{"formula": "clean GaAs(001)-c(4×4)β", "case": "reaction AsH3(g) → AsH2* + H* (dissociative adsorption) at the two atoms of one dimer (bare As and bare As), the dimer is the middle one of its block, 1.28 nm² cell", "xc": "rev-vdW-DF2//r2SCAN+rVV10", "remark": "not checked against measurements; other bonds change too", "energy of reaction, from isolated reactants to product [eV]": 0.89}
{"formula": "otherwise hydrogen-terminated Ge(110) surface", "case": "band of the bend of GeH bonded to three Ge (2 modes per cell) at the reacting site before the step AsH3(g) → AsH2* + H* (at two bonded surface atoms (bare Ge and bare Ge)), 1.4 nm² supercell", "xc": "r2SCAN+rVV10", "remark": "not checked against measurements; this method's intensities are noisy on Si and Ge, and weak ones by twofold or more", "surface-normal component of the infrared intensity per cell [km/mol]": 0.6}